{"compound": "(101) surface of α-cristobalite SiO2 with 4.9 Q³ silanols/nm²", "system": "band of the bend of OH bonded to Si (mixed with the Si-O stretch of OH bonded to Si; motion of the slab's own bonds; the higher in wavenumber of 2 such; one mode per cell) at the reacting site before the step O-HfCl3* + glycol → O-HfCl2(OCH2CH2OH)* + HCl (earlier: HfCl4 binds at O-H and loses Cl as HCl), slab model with a cell area of 1.6 nm²", "method": "r2SCAN+rVV10", "remark": "such values missed their lab check in r2SCAN+rVV10", "wave number (harmonic) [1/cm]": 972}